## Al2Cu (I4/mcm), Nb replacing Al, rich limits set by the pure elements or spontaneous vacancies, ignoring other compounds
PBEsol on r²SCAN geometries results
remark: not checked against measurements
solution energy of Nb under Cu-rich conditions, relative to bulk Nb: 0.06 eV
solution energy of Nb under Al-rich conditions, relative to bulk Nb: 0.32 eV